Computed values

We ran r²SCAN+rVV10 on a shorted capacitor of tetragonal (P4mm) PbZr0.5Ti0.5O3 (001) between Co-ended CoAl(001) electrodes (16 cation planes thick, ending in (Zr,Ti)O2 below and PbO above, ordered alloy, CsCl-type CoAl strained to fit the film, abrupt single-domain model, at the bottom electrode) (remark: this method missed its lab check; sensitive to spin; a band edge is near the Fermi level in r2SCAN+rVV10, so carriers may spill into the film; includes any change in the interface's bonding) and found that its ferroelectric modulation of the electron barrier height (polarisation away from minus towards the electrode) is 1.28 eV and its effective screening length of the electrodes is 0.077 Å.
When the reaction Ru(chd)(CO)3* → Ru(cyclo[CH2CHCHCHCHCH])(CO)3* + H* on Ru(10-11) (chd: 1,3-cyclohexadiene) is calculated with harmonic transition-state theory on r²SCAN+rVV10//rev-vdW-DF2 (remark: the same calculation in rev-vdW-DF2 missed its lab check on barriers; an adsorbate's ring lies on the surface, and has nearly left its metal), the log10 of the backward rate constant in site⁻¹ s⁻¹ at 300 °C and unit coverages is 2.3.
When Ge–F bond cleavage in Ge(OH)3-F by HF in aqueous solution (3 further explicit waters, etchant at 1 mol/L, associative path) is calculated with DLPNO-CCSD(T)/CBS//B3LYP-D4 plus ωB97M-V/SMD solvation (remark: this method missed its lab check; the change with temperature is unreliable), the log₁₀(k_TST/s⁻¹) per bond (80 °C, [etchant] = 1 M) is 5.9.
We ran r²SCAN+rVV10 on diamond(100)-(2×1):H (one H on each dimer atom) with 4.0 HF/nm² adsorbed (1.01 nm² cell) (remark: a rebuilt layer, which a real surface needn't reach) and found that its mean atoms-in-molecules (AIM) charge by Bader partitioning for added F with H coordination number 1 is -0.77 e and its r(F-H), average bond length for added F atoms bonded to 1 H is 0.951 Å.
We ran PBEsol ΔSCF on HSE06 geometries on an In atom (bonded to 5 O at 2.04 to 2.32 Å; 3.2 Å from the defect's centre; 0.9 Å into the amorphous InGaZnO4 from the interface) at an O vacancy with added N (charge +4; spin moment 1 μB; 3.4 Å into the amorphous InGaZnO4 from the interface) in a stack of amorphous InGaZnO4 capped with amorphous Al2O3 (remark: atoms' shifts narrowly missed their lab check; one small model of the interface; includes a wider rearrangement of the stack; an unsure alignment; atoms move off their sites; the defect has rebonded away from its first site) and found that its In 3d core-level shift in the initial-state approximation, with respect to the same atom in the absence of the defect is 0.61 eV and its contribution of final-state screening to the indium 3d XPS shift compared with the same atom without the defect is -0.18 eV.
We ran DFT (r2SCAN) on copper in an interstitial position adjacent to sulfur at the oxygen position in m-HfO2 (charge -1, on the O site with 3 Hf at 2.04 to 2.14 Å, atom: Hf with 6 O at 2.13 to 2.36 Å, 1 S at 2.38 Å and 1 Cu at 2.65 Å, 2.2 Å from the defect) and found that its QTAIM atomic charge of Hf in the ground state is 2.38 e and its Δq_Bader(Hf) relative to the pristine bulk is -0.28 e.
When the aqueous cleavage of the Ge-N bond of Ge(OH)3-NHGeH3 (a cluster model of germanium oxynitride) by H2O2 (keeping its O-O bond) (3 further explicit waters, etchant at 1 mol/L, associative path) is calculated with r²SCAN-D4/SMD//B3LYP-D4 (remark: this method missed its lab check; the change with temperature is unreliable), the log₁₀(k_TST/s⁻¹) per bond (80 °C, [etchant] = 1 M) is 6.3.
We ran DFT (r2SCAN) on an In atom (bonded to 6 O; to 5 O without the defect; 3.92 Å from the defect) at an O vacancy with one H 2.3 Å away (charge -1; as H on metal; the missing O was bonded to 1 In, 2 Ga and 1 Zn; the metals nearest to the vacant site are Ga at 1.6 Å, In at 1.7 Å, Ga at 2.5 Å, Zn at 2.6 Å and In at 3.7 Å) in amorphous In-Ga-Zn-O (In:Ga:Zn = 1:2:1) (remark: such values missed their lab check, which had only other elements; a learned potential made the glass; metals trap two of the electrons, and in HSE06 such forms are almost never as stable as charge +1) and found that its ¹¹⁵In NMR quadrupolar coupling parameter C_Q is 300 MHz and its asymmetry parameter η of the electric field gradient tensor is 0.54.